DFT results

compound & symmetry & functional & calculated bandgap [eV] & observed \\
\hline
Ca3O7Zr2 & Cmcm & HSE06 & 5.04 & - \\
La8Sn5Te & I-4 & r²SCAN & 0.00 & - \\
In2P4SnZn & I-4 & HSE06 & 1.51 & - \\
ScTaC & P-3m1 & PBEsol & 0.00 & - \\
Ba3Si4P6 & P21/m & HSE06 & 1.08 & - \\
Te4Zr & P4/mcc & optB86b-vdW & 0.00 & - \\
RaW3O10 & P21/c & r²SCANh & 4.15 & - \\
N-niobium pentoxide & C2/m & r²SCANh & 2.96 & Nb2O5 (phase not stated): band gap = 3.4 eV (approximate) \\
Ti2Cr2C3 & R-3m & r²SCAN & 0.00 & - \\
PbTi2SnO6 & P4/mmm & HSE06 & 2.04 & - \\
orthorhombic GaLuO3 & - & HSE06 & 5.74 & - \\
Cu2HgS3SeSn & Cm & HSE06 & 0.71 & - \\